DFT results

We ran HSE06 on CsRbBr4 (C2/m) and found that its mean interatomic distance between cesium and its 8 nearest neighbouring atoms is 3.738 angstrom and its mean interatomic distance between rubidium and its 8 nearest neighbouring atoms is 3.663 angstrom.